DFT results

r2SCAN+rVV10 predicts that Pt<sub>2</sub>ZrS<sub>3</sub>Te<sub>3</sub> (P3m1) (in the unit cell of Hf<sub>2</sub>ZrS<sub>3</sub>Te<sub>3</sub>) has a ⟨d<sub>NN</sub>⟩ of 2.596 angstrom and a mean bond length between the Pt site and its 6 nearest neighbours of 2.557 angstrom.
r2SCAN gives V<sub>3</sub>Si<sub>5</sub>C<sub>8</sub> (P3m1) (in the unit cell of Nb<sub>3</sub>Si<sub>5</sub>C<sub>8</sub>) a ⟨d<sub>NN</sub>⟩ of 1.953 angstrom and a mean bond length between the V site and its 4 nearest neighbours of 2.026 angstrom.
r2SCAN predicts that gamma-TiCu (P4/nmm) (+2.25% shear strain between [001] and [100]) has a ⟨d<sub>NN</sub>⟩ of 2.559 angstrom, a shortest Cu–neighbor distance in the first coordination shell of 2.516 angstrom and a maximum distance from Cu to its first-shell neighbors of 2.718 angstrom.
PBEsol gives MnGaAl<sub>3</sub> (Imma) (+1.5% equibiaxial strain in (001), other strain components zero) a ⟨d<sub>NN</sub>⟩ of 2.457 angstrom, a shortest Al–neighbor distance in the first coordination shell of 2.447 angstrom and a maximum distance from Al to its first-shell neighbors of 3.144 angstrom.
r2SCAN predicts that TiPtAg<sub>2</sub> (P2<sub>1</sub>/m) (in the unit cell of TiPtCo<sub>2</sub>) has a ⟨d<sub>NN</sub>⟩ of 2.566 angstrom and a mean bond length between the Ag site and its 12 nearest neighbours of 2.657 angstrom.
r2SCAN gives CuNiSn (P-62m) (in the unit cell of PdNiSn) a ⟨d<sub>NN</sub>⟩ of 2.576 angstrom and a mean bond length between the Cu site and its 13 nearest neighbours of 2.880 angstrom.
PBEsol predicts that FeCo4Ni (P6/mmm) (on the lattice of FeCo4Pt) has a ⟨d<sub>NN</sub>⟩ of 2.370 angstrom and a mean bond length between the Ni site and its 14 nearest neighbours of 2.610 angstrom.
r2SCAN predicts that Ca<sub>2</sub>RuCu<sub>3</sub>O<sub>6</sub> (C2/m) (in the unit cell of Ca<sub>2</sub>RuAg<sub>3</sub>O<sub>6</sub>) has a ⟨d<sub>NN</sub>⟩ of 2.006 angstrom and a mean bond length between the Cu site and its 2 nearest neighbours of 1.917 angstrom.
r2SCAN gives ScGa<sub>2</sub>AlN<sub>4</sub> (Pm) (+2.25% [100]/[010] shear strain) a ⟨d<sub>NN</sub>⟩ of 1.931 angstrom, a shortest Sc–neighbor distance in the first coordination shell of 2.028 angstrom and a maximum distance from Sc to its first-shell neighbors of 2.140 angstrom.
r2SCAN predicts that SnSi<sub>4</sub>CGe<sub>4</sub> (I-4m2) (+4.5% [110]/[001] shear strain) has a ⟨d<sub>NN</sub>⟩ of 2.288 angstrom, a shortest Sn–neighbor distance in the first coordination shell of 2.547 angstrom and a maximum distance from Sn to its first-shell neighbors of 2.578 angstrom.
r2SCAN gives BaCd<sub>2</sub>P<sub>2</sub> (P-3m1) (+3% equibiaxial strain in (11-20), other strain components zero) a ⟨d<sub>NN</sub>⟩ of 2.825 angstrom, a shortest Cd–neighbor distance in the first coordination shell of 2.698 angstrom and a maximum distance from Cd to its first-shell neighbors of 2.814 angstrom.
PBEsol gives Fe2AlB2 (Cmmm) (spins 120° spiral) a ⟨d<sub>NN</sub>⟩ of 1.996 angstrom.
r2SCAN predicts that Ta<sub>2</sub>NbN<sub>3</sub> (P-6) (+1.5% equibiaxial strain in (0001), other strain components zero) has a ⟨d<sub>NN</sub>⟩ of 2.101 angstrom, a shortest N–neighbor distance in the first coordination shell of 2.055 angstrom and a maximum distance from N to its first-shell neighbors of 2.206 angstrom.
r2SCAN predicts that CaP2GeO6 (R-3) (on the lattice of CaB2GeO6) has a ⟨d<sub>NN</sub>⟩ of 1.693 angstrom and a mean bond length between the P site and its 3 nearest neighbours of 1.564 angstrom.
PBEsol predicts that LiOsSb<sub>2</sub>O<sub>6</sub> (R3) (in the unit cell of LiOsBi<sub>2</sub>O<sub>6</sub>) has a ⟨d<sub>NN</sub>⟩ of 2.035 angstrom and a mean bond length between the Sb site and its 6 nearest neighbours of 2.273 angstrom.
r2SCAN gives BaAl4 (I4/mmm) (+1.5% biaxial strain in the (001) plane, other dimensions held) a ⟨d<sub>NN</sub>⟩ of 2.894 angstrom, a shortest Ba–neighbor distance in the first coordination shell of 3.544 angstrom and a maximum distance from Ba to its first-shell neighbors of 3.658 angstrom.
r2SCAN predicts that BiInSb2Te6 (Imm2) (+3.6% shear strain between [001] and [010]) has a ⟨d<sub>NN</sub>⟩ of 3.090 angstrom, a shortest In–neighbor distance in the first coordination shell of 3.161 angstrom and a maximum distance from In to its first-shell neighbors of 3.215 angstrom.
PBEsol predicts that Rb<sub>3</sub>CrS<sub>4</sub> (I-43m) (in the unit cell of Rb<sub>3</sub>CrSe<sub>4</sub>) has a ⟨d<sub>NN</sub>⟩ of 2.572 angstrom and an average S-site bond length (first coordination sphere) of 2.127 angstrom.
r2SCAN gives V<sub>2</sub>NbGa<sub>2</sub> (P4/mbm) (uniaxially strained by -2.4% along [110], zero transverse strain) a ⟨d<sub>NN</sub>⟩ of 2.477 angstrom, a shortest Nb–neighbor distance in the first coordination shell of 2.626 angstrom and a maximum distance from Nb to its first-shell neighbors of 3.237 angstrom.
r2SCAN predicts that Ba3Ta2CrO9 (P-3m1) (+2% uniaxial strain along [0001], other dimensions held) has a ⟨d<sub>NN</sub>⟩ of 2.184 angstrom, a shortest Cr–neighbor distance in the first coordination shell of 2.056 angstrom and a maximum distance from Cr to its first-shell neighbors of 2.056 angstrom.
PBEsol gives Co<sub>2</sub>Ni<sub>2</sub>GeSi (P4/mmm) (in the unit cell of Ni<sub>2</sub>Pd<sub>2</sub>GeSi) a ⟨d<sub>NN</sub>⟩ of 2.369 angstrom and a mean bond length between the Co site and its 10 nearest neighbours of 2.604 angstrom.
PBEsol predicts that FeCu7 (I4/mmm) (on the lattice of FePd7) has a ⟨d<sub>NN</sub>⟩ of 2.716 angstrom and a mean bond length between the Cu site and its 12 nearest neighbours of 2.724 angstrom.
PBEsol predicts that CrInTe4 (P2/m) (-4.5% uniaxial strain along [010], other dimensions held) has a ⟨d<sub>NN</sub>⟩ of 2.677 angstrom, a shortest Te–neighbor distance in the first coordination shell of 2.609 angstrom and a maximum distance from Te to its first-shell neighbors of 3.143 angstrom.
r2SCAN predicts that Ag<sub>5</sub>F<sub>4</sub>I (I4/m) (in the unit cell of Ag<sub>5</sub>F<sub>4</sub>Br) has a ⟨d<sub>NN</sub>⟩ of 2.346 angstrom and a mean bond length between the I site and its 6 nearest neighbours of 2.761 angstrom.